Computed values

Formula, Symmetry, System, Functional, Remark, Result
In_i in a-SiCN:H ([H] = 21 at.%), -, "for q = +1, averaged over cells with only the lowest-energy site of each counted", r²SCAN, the glass is a bond-switching model; the guest binds to a flaw of the glass in some cells, Bader charge of In 0.76 e; total magnetic moment 0.0 μ_B
hydroxylated (111) surface of bixbyite-type In₂O₃ with a bridging OH coverage of 3.4 nm⁻², -, "surface In atom (bonded to 5 O, and to N of the adsorbate; 1.5 Å below the adsorbate-free surface's top heavy atom) beside the adsorbed product of the step O-H* + Ta(NMe2)5 → O-Ta(NMe2)4* + HNMe2, areal coverage of 0.56 per square nanometer", r²SCAN on r²SCAN+rVV10 geometries, the product may have lower forms, "ground-state q_Bader(In) 1.88 e; final-state Bader charge of In, including the core-hole charge 2.27 e"
NbSi2, P6222, "In migration by the vacancy mechanism, on Si's site, paired with a vacancy of Si", r²SCAN, -, Bader atomic charge of indium in the transition-state configuration 0.02 e; μ(In) at the transition state 0 μ_B; relaxation volume at the saddle point 9.8 Å³; closest In-Si contact in the saddle-point configuration 2.64 angstrom; closest In-Nb contact in the saddle-point configuration 2.73 angstrom
zinc-blende InP, F-43m, "O on P's site next to Sn on In's site, charge 0, atom: In with 1 O at 2.17 Å and 3 P at 2.55 to 2.59 Å, 2.2 Å from the defect", r²SCAN, -, In Bader charge q (ground state) 1.01 e; In Bader charge variation ΔQ with respect to the perfect lattice 0.19 e
WC, P-6m2, "In migration by the vacancy mechanism, on C's site, paired with a vacancy of C", r²SCAN, -, Bader charge on In in the most stable configuration -0.18 e; μ(In) in the lowest-energy state 0 μ_B; relaxation volume Ω_rel of the lowest-energy state 17.2 Å³; shortest In–W interatomic distance in the most stable configuration 2.40 angstrom; shortest In–C interatomic distance in the most stable configuration 2.83 angstrom
TaC, "Fm3̄m, cubic", migration of the In interstitial, r²SCAN, -, Bader charge on In in the most stable configuration -0.26 e; μ(In) in the lowest-energy state 0 μ_B; relaxation volume Ω_rel of the lowest-energy state 28.1 Å³; shortest In–C interatomic distance in the most stable configuration 2.08 angstrom; shortest In–Ta interatomic distance in the most stable configuration 2.53 angstrom
CuAu-I ordered InGaAs2, P-4m2, "Be on Ga's site next to a vacancy of As, In and Ga in alternate (001) planes (the real alloy is mostly random), charge 0, atom: In with 3 As at 2.68 to 2.75 Å and 1 In at 3.02 Å, 2.1 Å from the defect", r²SCAN, the vacancy's electrons may be shared out unevenly, In Bader charge q (ground state) 0.50 e; In Bader charge variation ΔQ with respect to the perfect lattice -0.21 e